| crystal | space group | theory | remark | E_f [eV per atom] |
|---|---|---|---|---|
| Rh-Ni-Cu compound RhNi2Cu2 | I4/mmm | PBE | doubtful: it includes the strain energy of another functional's geometry | 0.1 |
| hafnium titanium silicide (HfTiSi2) | Pmn2_1 | r²SCAN | doubtful: it includes the strain energy of another functional's geometry | -0.8 |